Calculated properties

According to Boltzmann equation in PET-OMat, on a structure that the potential relaxed and DFT didn't, V2AuCu5S8 (space group P-42m) (temperature: 300) has a relative coherence contribution to the lattice thermal conductivity at room temperature (BTE, machine-learned potential) of 5 %, a four-phonon scattering fraction for heat-carrying phonons at room temperature (BTE, MLIP) of 20 % and a MFP below which phonons contribute 50% of κ_lat at room temperature (ML potential, BTE) of 39.7 nm.
At the Boltzmann equation in PET-MAD, on a structure that the potential relaxed and DFT didn't level, BeLi2BrCl3 (space group R-3) (temperature: 300) shows a relative coherence contribution to the lattice thermal conductivity at room temperature (BTE, machine-learned potential) of 55 %, a four-phonon scattering fraction for heat-carrying phonons at room temperature (BTE, MLIP) of 20 % and a MFP below which phonons contribute 50% of κ_lat at room temperature (ML potential, BTE) of 3.3 nm.
At the Boltzmann equation in PET-MAD, on a structure that the potential relaxed and DFT didn't level, TiNaCs3O4 (space group P2_12_12_1) (temperature: 300) shows a relative coherence contribution to the lattice thermal conductivity at room temperature (BTE, machine-learned potential) of 56 %, a four-phonon scattering fraction for heat-carrying phonons at room temperature (BTE, MLIP) of 21 % and a MFP below which phonons contribute 50% of κ_lat at room temperature (ML potential, BTE) of 1.4 nm.
According to Boltzmann equation in PET-MAD, on a structure that the potential relaxed and DFT didn't, SnScNa (space group F-43m) (temperature: 300, grain: 50) has a relative coherence contribution to the lattice thermal conductivity at room temperature (BTE, machine-learned potential) of 1 %, a four-phonon scattering fraction for heat-carrying phonons at room temperature (BTE, MLIP) of 6 %, a MFP below which phonons contribute 50% of κ_lat at room temperature (ML potential, BTE) of 56.3 nm and an orientationally averaged lattice thermal conductivity κ_lat with grain-boundary scattering (d = 50 nm, T = 300 K, ML potential, BTE) of 3.27 W m⁻¹ K⁻¹.
At the Boltzmann equation in PET-MAD, on a structure that the potential relaxed and DFT didn't level, PtS2 (platinum disulfide) (space group Pnnm) (temperature: 300) shows a relative coherence contribution to the lattice thermal conductivity at room temperature (BTE, machine-learned potential) of 1 %, a four-phonon scattering fraction for heat-carrying phonons at room temperature (BTE, MLIP) of 6 % and a MFP below which phonons contribute 50% of κ_lat at room temperature (ML potential, BTE) of 60.6 nm.
At the Boltzmann equation in PET-MAD, on a structure that the potential relaxed and DFT didn't level, Sn3HgCu2S8 (space group R-3m) (temperature: 300) shows a relative coherence contribution to the lattice thermal conductivity at room temperature (BTE, machine-learned potential) of 13 %, a four-phonon scattering fraction for heat-carrying phonons at room temperature (BTE, MLIP) of 12 % and a MFP below which phonons contribute 50% of κ_lat at room temperature (ML potential, BTE) of 9.8 nm.
According to Boltzmann equation in PET-MAD, on a structure that the potential relaxed and DFT didn't, SrNaAs (space group F-43m) (temperature: 300, grain: 50) has a relative coherence contribution to the lattice thermal conductivity at room temperature (BTE, machine-learned potential) of 3 %, a four-phonon scattering fraction for heat-carrying phonons at room temperature (BTE, MLIP) of 9 %, a MFP below which phonons contribute 50% of κ_lat at room temperature (ML potential, BTE) of 26.8 nm and an orientationally averaged lattice thermal conductivity κ_lat with grain-boundary scattering (d = 50 nm, T = 300 K, ML potential, BTE) of 2.02 W m⁻¹ K⁻¹.
At the Boltzmann equation in PET-MAD, on a structure that the potential relaxed and DFT didn't level, CaLiSb (space group Pnma) (temperature: 300) shows a relative coherence contribution to the lattice thermal conductivity at room temperature (BTE, machine-learned potential) of 3 %, a four-phonon scattering fraction for heat-carrying phonons at room temperature (BTE, MLIP) of 8 % and a MFP below which phonons contribute 50% of κ_lat at room temperature (ML potential, BTE) of 24.9 nm.
According to Boltzmann equation in PET-MAD, on a structure that the potential relaxed and DFT didn't, GaKGe2O6 (space group Fdd2) (temperature: 300) has a relative coherence contribution to the lattice thermal conductivity at room temperature (BTE, machine-learned potential) of 28 %, a four-phonon scattering fraction for heat-carrying phonons at room temperature (BTE, MLIP) of 31 % and a MFP below which phonons contribute 50% of κ_lat at room temperature (ML potential, BTE) of 6.0 nm.
According to Boltzmann equation in PET-MAD, on a structure that the potential relaxed and DFT didn't, BeRh2O4 (space group Fd-3m) (temperature: 300) has a relative coherence contribution to the lattice thermal conductivity at room temperature (BTE, machine-learned potential) of 2 %, a four-phonon scattering fraction for heat-carrying phonons at room temperature (BTE, MLIP) of 2 % and a MFP below which phonons contribute 50% of κ_lat at room temperature (ML potential, BTE) of 58.7 nm.
At the Boltzmann equation in PET-MAD, on a structure that the potential relaxed and DFT didn't level, TiNa2Cs2Te4 (space group P4_2/mcm) (temperature: 300) shows a relative coherence contribution to the lattice thermal conductivity at room temperature (BTE, machine-learned potential) of 35 %, a four-phonon scattering fraction for heat-carrying phonons at room temperature (BTE, MLIP) of 23 % and a MFP below which phonons contribute 50% of κ_lat at room temperature (ML potential, BTE) of 3.0 nm.
According to Boltzmann equation in PET-MAD, on a structure that the potential relaxed and DFT didn't, KInSi (space group P-6m2) (temperature: 300, grain: 50) has a relative coherence contribution to the lattice thermal conductivity at room temperature (BTE, machine-learned potential) of 1 %, a four-phonon scattering fraction for heat-carrying phonons at room temperature (BTE, MLIP) of 24 %, a MFP below which phonons contribute 50% of κ_lat at room temperature (ML potential, BTE) of 39.0 nm and an orientationally averaged lattice thermal conductivity κ_lat with grain-boundary scattering (d = 50 nm, T = 300 K, ML potential, BTE) of 2.87 W m⁻¹ K⁻¹.